Calculated properties

Within r2SCAN, Cd₃FeSe₄ in P4̄2m (remark: doubtful: this method may have relaxed the cell to another structure than the given one) is found to have a highest Γ-point phonon frequency of the simulation cell of 231.7 cm⁻¹.
As₄Br₄SSe₃ in Cm was studied in HSE06+D3, where its highest Γ-point phonon frequency of the simulation cell equals 360.9 cm⁻¹ and its energy relative to the composition-weighted average of AsSeBr and AsSBr in their P21/m forms equals -1.173 meV per atom.